Computed values

rhombohedral Sc₆TeO₁₂ (space group #148) was studied in LAK, where its calculated band gap equals 4.5 eV. tetragonal ordered Sc₀.₅Al₀.₅N (space group #115) (+1% equibiaxial strain in (110)) was studied in DD-RSH-CAM, where its calculated band gap equals 3.9 eV. Within HSE, monoclinic MgPt₂Co (space group #12) is found to have a calculated band gap of 0.0 eV. Within r2SCAN+rVV10, tetragonal LiYS₂ (space group #122) is found to have a calculated band gap of 3.3 eV. Within HSEsol+SOC, orthorhombic MgHgBeS₃ (space group #44) (-3% equibiaxial strain in (001)) is found to have a calculated band gap of 2.6 eV. cubic CaZn₂La (space group #225) was studied in BLYP, where its calculated band gap equals 0.0 eV. Within PBEsol+DMFT, tetragonal BaNiGe (space group #129) is found to have a calculated band gap of 0.0 eV. Within evGW0@r2SCAN, NaGeSb (space group P63mc) is found to have a calculated band gap of 0.6 eV. tetragonal AlP (aluminium phosphide) (space group #136) (-1.5% equibiaxial strain in (100)) was studied in HSE, where its calculated band gap equals 2.5 eV. Experiment gives unstrained AlP (phase not stated) a band gap of 2.45 eV (approximate). orthorhombic In₄SiGeS₂Te₄ (space group #38) (1.5 GPa) was studied in HSE, where its calculated band gap equals 0.0 eV. rhombohedral ZnGeS₂ (space group #160) was studied in DFT-LDA, where its calculated band gap equals 1.0 eV. Fe2AlV (space group Cmmm) was studied in r²SCAN, where its calculated band gap equals 0.0 eV.